DFT results

rVV10 predicts that SbSe2S3F in P1 (on the lattice of AsSe2S3F) has a lowest optical phonon at the zone centre (negative if imaginary) of 37.45 cm⁻¹. DFT-LDA gives Hf2S3Se3Sn in R3 an elastic constant C44 of 12.71 GPa and a Poisson's ratio (Hill average) of 0.270. HSE03 predicts that Cu3W in Pm-3m (remark: doubtful) has a volume of 13.3 Å³ per atom. HSE06+D3(BJ) predicts that I6MgV2 in C2/m (remark: doubtful) has a mean electron mass of 0.59 electron masses.